Q: What does PBEsol on HSE06 geometries give for a pair made of In at the Ga position and a Ga vacancy in gallium nitride (GaN) (charge 0, spin 3/2, about Cs symmetry, nucleus: In with 4 N at 2.06 to 2.15 Å, part of the defect, 3.22 Å from the atom with the most spin)?
A: The quadrupole coupling eQVzz/h of ¹¹⁵In is -133 MHz and the net spin on the atom (in its Voronoi cell) is 0.001 electrons.